## Eu7H12Br2 (space group P-6)
r²SCAN results
mean Bader atomic volume of europium: 19.8 Å³
mean Bader atomic volume of hydrogen: 10.3 Å³
mean Bader atomic volume of bromine: 29.4 Å³

## CaZn2 (space group Fd-3m)
r²SCAN results
mean Bader atomic volume of calcium: 14.6 Å³
mean Bader atomic volume of zinc: 22.1 Å³